Task: estimate the DFT-r2SCAN result for Al₂BAs₃ (space group P3m1) (ε_[0001] = +0.5%, uniaxial).
Answer: lowest optical-branch frequency at the BZ center (negative for an imaginary mode) 70.89 1/cm, average lattice thermal conductivity at 300 K 35.42 W/m-K, lattice thermal conductivity perpendicular to the c axis at 300 K 37.55 W/m-K, c-axis component of the lattice thermal conductivity tensor at 300 K 31.16 W/m-K and average κL at 300 K (isotopically pure) 35.60 W/m-K